First-principles data

Formula; Symmetry; Case; Method; Remark; Result; expt.
GaMgPd; Pnma; -; PET-MAD-S 1.6 (machine-learned potential); -; volume 16.6 Å³ per atom; -
LaNi2Pd2Pt; Cmmm; -; r2SCAN+rVV10; -; volume 16.5 Å³ per atom; -
GdNi4As2; P42/mnm; -; SevenNet-l3i5 (machine-learned potential); -; "elastic constant C44 57.55 GPa; Poisson's ratio (Hill average) 0.348; longitudinal speed of sound in a polycrystal 4.838 km/s; transverse speed of sound in a polycrystal 2.337 km/s; elastic Debye temperature 322.6 K"; -
Br2CdFK; P2_1/m; -; PBEsol+D3; -; theoretical band gap 3.33 eV; -
GaMnNiPd (100) surface; I-4m2; t_film = 9.5 Å; DFT (LDA); -; "density of states within about 0.2 eV of the Fermi level 0.612 states/eV per atom; spin polarisation near the Fermi level -26.42 %; largest spin moment on one atom 3.882 μB"; -
Ag3CuHg2S8Si2; P1; -; hybrid DFT (HSE06); -; mean distance from Ag to its 4 nearest neighbours 2.553 Å; -
MgSc2Fe; P4/mmm; (110) surface, 4.4 Å film; MACE-MPA-0 (machine-learned potential); -; surface energy 1.07 J/m²; -
Hg5SeTe5Zn; P1; -; DFT (r2SCAN); -; "lattice constant a 4.535 Å; lattice constant b 9.087 Å; lattice constant c 10.21 Å"; -
Ni2Sn3 (0001) surface; R-3c; t_film = 10.9 Å; MACE-MPA-0 (machine-learned potential); -; surface energy 1.03 J/m²; -
Ba2Cu4Zn5; C2/m; Pt substituting for Cu (next to 2 Cu and 4 Zn), 25% Pt; hybrid DFT (HSE06); -; density of states within about 0.4 eV of the Fermi level 0.368 states/eV per atom; -
Cu4Y (001) surface; I4/mmm; t_film = 4.4 Å; DFT-PBEsol; -; work function 3.38 eV; -
O8Sr3V2 (100) surface; C2; t_film = 8.7 Å; hybrid DFT (HSE06); -; theoretical smallest direct gap 4.708 eV; bulk O8Sr3V2 (rhombohedral, R-3m): optical gap 3.85 eV (fundamental absorption boundary, optical absorption)
Nb4Co4Si3Ge; P-43m; -; revTPSS; -; "hole mass (harmonic mean over directions) 0.574 m_e; energy of mixing from NbCoGe and NbCoSi in the F-43m structure 0.340 meV/atom"; -
Se5SrY4; R-3m; -; HSE12; -; density of states within about 0.4 eV of the Fermi level 0.315 states/eV per atom; -
Mo2N4TaW; C2; neutral V_Mo center (site 2 of 2), 24-atom host supercell; mBEEF; -; density of states within about 0.4 eV of the Fermi level 0.304 states/eV per atom; -
Sb4V5 (110) surface; I4/m; t_film = 6.9 Å; PET-OMat-S (machine-learned potential); -; surface energy 0.48 J/m²; -
TaZn8; I4/mmm; (100) surface, 16.3 Å film; DFT-PBEsol; -; density of states within about 0.2 eV of the Fermi level 0.365 states/eV per atom; -
BaCu2InS3Se; Cm; -; DFT-PBEsol; -; volume 22.2 Å³ per atom; -
BiF6Rb3; R3; neutral O_i center, 30-atom supercell, elemental reference states; DFT-PBEsol; -; formation energy 2.37 eV; -
La2Ni3AgSi4; P-4m2; -; DFT (r2SCAN); -; "lattice constant a 4.141 Å; lattice constant c 9.867 Å"; -
CoPt2; Cmcm; (001) surface, 9.5 Å film; DFT (r2SCAN); -; work function 5.23 eV; -
Pb4S5Sn (110) surface; I4/m; t_film = 6.6 Å; EV93; -; ionization potential 3.71 eV; -
GaNbO4; I-4; -; DFT (r2SCAN); -; "theoretical widest gap near the Fermi level 5.615 eV; theoretical gap between filled and empty levels 5.615 eV"; -
Ca2PtZn3Ga4; P-4m2; neutral Pt-on-Ga antisite (site 2 of 3), 30-atom cell; BLYP; -; density of states within about 0.4 eV of the Fermi level 0.428 states/eV per atom; -
Ni2Si2Sr; I4/mmm; -; DFT-PBEsol; without LO-TO splitting; highest zone-center phonon frequency 352 cm⁻¹; -
Bf-BTi (100) surface; -; t_film = 6.5 Å; DFT-PBEsol; -; density of states within about 0.2 eV of the Fermi level 0.674 states/eV per atom; -
BiCa2S (11-20) surface; R-3m; t_film = 6.0 Å; r2SCAN+SOC; doubtful; density of states within about 0.2 eV of the Fermi level 0.430 states/eV per atom; -
AuNb3; P4/mmm; Cu_Au center, 1-in-8 replacement; r2SCAN+SOC; -; density of states within about 0.4 eV of the Fermi level 0.868 states/eV per atom; -
BaGa2LaPd2; -; (11-20) thin film, approximately 9 Å thick, with Pb on the outermost Ga sites; HISS; -; theoretical band gap 0.00 eV; -
Ga4Pd8Y; C2/m; Sn_Ga center, 1-in-8 replacement; r2SCAN+rVV10; doubtful: it includes the strain energy of another functional's geometry; substitution energy 0.72 eV; -
AlY2Zn; Fm-3m; neutral Zn_Al center, 32-atom host supercell; DFT (r2SCAN); -; "mean outward shift of the defect site's first shell of neighbours -0.029 Å; largest shift of a host atom 0.029 Å"; -
PSc2Te2; -; 2D slab; N12-SX; -; density of states within about 0.4 eV of the Fermi level 0.349 states/eV per atom; -